Computed values

r2SCAN run on BeAl2SiN4 (I-42m), (102) surface finished: ionization energy = 5.33 eV
r2SCAN run on Cu2ZnGeTe2S2 (Pmn21), (010) surface finished: ionization energy = 4.93 eV
r2SCAN run on La1 N3 O3 Sr1 Ta2 (01-15) (R32) finished: ionization energy = 5.18 eV
r2SCAN+rVV10 run on lead hexathiohypodiphosphate (011) (P2_1/c) finished: ionization energy = 6.10 eV
r2SCAN run on Cd1 F4 Sr1 (112) (I4_1/a) finished: ionization energy = 8.10 eV
r2SCAN run on Ba2 Bi1 In1 Se5 (010) (Cmc2_1) finished: ionization energy = 5.53 eV
r2SCAN run on monoclinic Ba2BiTaO6 (111) finished: ionization energy = 5.62 eV
r2SCAN+rVV10 run on barium antimonate (0001) (P-31m) finished: ionization energy = 4.66 eV
r2SCAN run on Co2FeO4 (Imma), (110) surface finished: ionization energy = 4.60 eV
r2SCAN run on paraelectric lithium tantalate (01-18) finished: ionization energy = 6.73 eV
r2SCAN+rVV10 run on I1 N1 Zn2 (011) (Pnma) finished: ionization energy = 6.10 eV
r2SCAN run on double perovskite barium magnesium tungstate (110) (Fm-3m) finished: ionization energy = 5.75 eV
r2SCAN+rVV10 run on Ag2 Hg1 S2 Se2 Si1 (110) (Pmn2_1) finished: ionization energy = 5.52 eV
r2SCAN+U run on Fe1 La1 O6 Sn1 Sr1 (010) (Pc) finished: ionization energy = 5.82 eV
r2SCAN run on ZnNiSi2O6 (C2/c), (010) surface finished: ionization energy = 6.46 eV
r2SCAN+rVV10 run on Ag2SnTeSe2 (Cmc21), (100) surface finished: ionization energy = 5.41 eV